First-principles data

GeSi7 in P2/c, As substituting for Ge, 1 in 4 by HSE06 hybrid DFT (remark: doubtful: it includes the strain energy of another functional's geometry) → energy of substitution 0.55 eV